Calculated properties

formula, symmetry, system, theory, conduction band minimum below the vacuum level [eV]
Al3B2As5, Imm2, "(100) surface, 3.7 Å film", HISS, 3.73